Compound & Case & Functional & Remark & In 3d core-level binding energy shift relative to the In average in the defect-free film [eV] \\
\hline
amorphous In-Zn mixed oxide with a molar In-to-Zn ratio of 1:3 & In atom (with a share of the trapped electrons; neighbours O at 2.15, 2.18, 2.33 and 2.50 Å; H at 2.40 Å; nearest metal Zn at 2.94 Å; 1.75 Å from the defect) at an O vacancy holding one H (charge -1; as H on metal; the missing O was bonded to 1 In and 3 Zn; nearest metals In at 1.7 Å, Zn at 1.9 Å, Zn at 2.0 Å, Zn at 2.2 Å and Zn at 3.1 Å) & HSE06 ΔSCF on r2SCAN geometries & not checked against measurements; a learned potential made the glass; it may ionize in a larger cell; metals trap two of the electrons, and in HSE06 such forms are almost never as stable as charge +1; without the cell's charged background, about 0.2 eV higher per unit of positive charge & -0.59 \\
amorphous InGaZnO4 of low density (5.24 g/cm³) & In atom (with a share of the trapped electrons; neighbours O at 2.06, 2.14 and 2.17 Å; nearest metal In at 2.84 Å; 1.57 Å from the defect) at an O vacancy with one H 4.2 Å away (charge -1; as H on metal; the missing O was bonded to 2 In and 1 Zn; the metals nearest to the vacant site are In at 1.6 Å, In at 1.8 Å, Zn at 2.2 Å, Zn at 2.6 Å and In at 3.4 Å) & LAK ΔSCF on r2SCAN geometries & not checked against measurements; a learned potential made the glass; metals trap two of the electrons, and in HSE06 such forms are almost never as stable as charge +1; without the cell's charged background, about 0.2 eV higher per unit of positive charge & -0.48 \\
In-Ga-Zn oxide (amorphous, 4:1:1 metal atomic ratio) & In atom (with a share of the trapped electrons; neighbours O at 2.10, 2.14 and 2.41 Å; nearest metal Zn at 2.80 Å; 1.52 Å from the defect) at an O vacancy (charge 0; the missing O was bonded to 3 In and 2 Zn; nearest metals In at 1.5 Å, In at 2.3 Å, In at 2.4 Å, Zn at 2.4 Å and Zn at 2.5 Å) & HSE06 ΔSCF on r2SCAN geometries & not checked against measurements; a learned potential made the glass & 0.07 \\
In-Ga-Zn oxide (amorphous, 3:1:1 metal atomic ratio) & In atom (neighbours O at 2.02, 2.08, 2.14 and 2.27 Å; nearest metal In at 3.11 Å; 3.53 Å from the defect) at an O vacancy (charge +2; the missing O was bonded to 2 In and 2 Zn; nearest metals In at 2.0 Å, In at 2.2 Å, Zn at 2.6 Å, Zn at 2.9 Å and Zn at 3.1 Å) & r2SCAN ΔSCF & not checked against measurements; a learned potential made the glass; includes a lasting rearrangement of the glass; without the cell's charged background, about 0.2 eV higher per unit of positive charge & 0.94 \\